RbBeCl3 (Cmc21) was studied in DFT (PBEsol), where its volume equals 27.0 Å3/atom.